Simulation summary

Crystal & Symmetry & Functional & Result \\
\hline
rhombohedral intermetallic V$_8$W$_5$ & R$\bar{3}$m, No. 166 & r²SCAN & states at the Fermi level per eV per atom of its element (V 3d) 0.54; states at the Fermi level per eV per atom of its element (W 5d) 0.37 \\
rhombohedral palladium rhodium selenide PdRhSe$_3$ & R$\bar{3}$, No. 148 & r²SCAN & states at the Fermi level per eV per atom of its element (Pd 4d) 0.66; states at the Fermi level per eV per atom of its element (Rh 4d) 0.65; states at the Fermi level per eV per atom of its element (Se 4p) 0.50 \\
monoclinic Ru$_2$SbTe$_3$ & Pm, No. 6 & r²SCAN & states at the Fermi level per eV per atom of its element (Ru 4d) 0.42; states at the Fermi level per eV per atom of its element (Sb 5s) 0.013; states at the Fermi level per eV per atom of its element (Sb 5p) 0.24; states at the Fermi level per eV per atom of its element (Te 5s) 0.008; states at the Fermi level per eV per atom of its element (Te 5p) 0.16 \\
BaPtSn2 & R-3m & r²SCAN & states at the Fermi level per eV per atom of its element (Ba 5d) 0.46; states at the Fermi level per eV per atom of its element (Pt 5d) 0.16; states at the Fermi level per eV per atom of its element (Sn 5s) 0.016; states at the Fermi level per eV per atom of its element (Sn 5p) 0.33 \\
tetragonal intermetallic Ca$_5$LaMg$_4$ & P4/mmm, No. 123 & r²SCAN & states at the Fermi level per eV per atom of its element (Ca 3d) 0.73; states at the Fermi level per eV per atom of its element (La 5d) 1.36; states at the Fermi level per eV per atom of its element (La 4f) 0.11 \\
monoclinic intermetallic Pd$_4$Pt$_3$Cu$_2$ & C2/m, No. 12 & r²SCAN & states at the Fermi level per eV per atom of its element (Pd 4d) 1.37; states at the Fermi level per eV per atom of its element (Pt 5d) 1.60; states at the Fermi level per eV per atom of its element (Cu 3d) 0.39 \\
MnFe3Ga2 & C2/c & r²SCAN & states at the Fermi level per eV per atom of its element (Mn 3d) 0.48; states at the Fermi level per eV per atom of its element (Fe 3d) 0.42; states at the Fermi level per eV per atom of its element (Ga 4s) 0.027; states at the Fermi level per eV per atom of its element (Ga 4p) 0.17 \\
hexagonal intermetallic Sr$_2$Pd$_7$Al$_{12}$ & P$\bar{6}$, No. 174 & r²SCAN & states at the Fermi level per eV per atom of its element (Sr 4d) 0.42; states at the Fermi level per eV per atom of its element (Pd 4d) 0.17; states at the Fermi level per eV per atom of its element (Al 3p) 0.38 \\
rhombohedral titanium iron germanide Ti$_3$Fe$_8$Ge & R3m, No. 160 & r²SCAN & states at the Fermi level per eV per atom of its element (Ti 3d) 0.52; states at the Fermi level per eV per atom of its element (Fe 3d) 0.45; states at the Fermi level per eV per atom of its element (Ge 4s) 0.026; states at the Fermi level per eV per atom of its element (Ge 4p) 0.38 \\
tetragonal intermetallic Ba$_2$ScPd$_4$Sn$_3$ & P$\bar{4}$m2, No. 115 & r²SCAN & states at the Fermi level per eV per atom of its element (Ba 5d) 0.53; states at the Fermi level per eV per atom of its element (Sc 3d) 0.72; states at the Fermi level per eV per atom of its element (Pd 4d) 0.22; states at the Fermi level per eV per atom of its element (Sn 5s) 0.038; states at the Fermi level per eV per atom of its element (Sn 5p) 0.64 \\
tetragonal intermetallic CrZn$_2$Al & P4/mmm, No. 123 & r²SCAN & states at the Fermi level per eV per atom of its element (Cr 3d) 0.52; states at the Fermi level per eV per atom of its element (Zn 3d) 0.010; states at the Fermi level per eV per atom of its element (Al 3p) 0.24 \\
monoclinic lanthanum ytterbium sulfide LaYb$_3$S$_6$ & P2$_1$/m, No. 11 & r2SCAN+rVV10 & states at the Fermi level per eV per atom of its element (La 5d) 0.025; states at the Fermi level per eV per atom of its element (La 4f) 0.015; states at the Fermi level per eV per atom of its element (Yb 5d) 0.025; states at the Fermi level per eV per atom of its element (Yb 4f) 1.20; states at the Fermi level per eV per atom of its element (S 3p) 0.16 \\